Calculated properties

interstitial O near the Al₂SiO₅/GaN(0001) interface, d = 1.3 Å into a-Al₂SiO₅ from interface 2 (GaN N face (000-1) / Al₂SiO₅), 2×Al + 1×Si in the +2 state, 3×Al in the -2 state; hybrid DFT (HSE06) (remark: one site in one model; includes a wider rearrangement of the stack; the defect moves or rebonds away from this site; its depth differs with its charge; this method missed its lab check; includes rebonding); 1D configuration coordinate offset ΔQ, charge states 0/-2 22.5 amu^½ Å
near-interface Zr-O bond in monoclinic ZrO₂(001) on a-SiO₂, 0.3 Å into the monoclinic ZrO2 from interface 1, total charge 0, reaction: Zr-O + H2 → Zr-H + H-O; r2SCAN + harmonic transition-state theory (remark: one path at one site in one model; only H's modes are counted; no tunnelling; not checked against measurements); kH/kD for the forward reaction at 125 °C 1.5; kH/kD for the forward reaction at 400 °C 1.7; ratio of reverse rate constants for H and D, kr(H)/kr(D), at 125 °C 3.5; ratio of reverse rate constants for H and D, kr(H)/kr(D), at 400 °C 2.3